First-principles data

Within r2SCAN+rVV10 fit to orders, Monte Carlo, K2Mn4As3F (space group I-4m2) (transition: Curie) is found to have a Curie temperature by the fit to orders of 375 K.
double perovskite Ba2CoWO6 was studied in GGA-PBE, where its density equals 7.52 g/cm³, its energy above competing phases equals 42 meV/atom and its cohesive energy equals 5.89 eV/atom.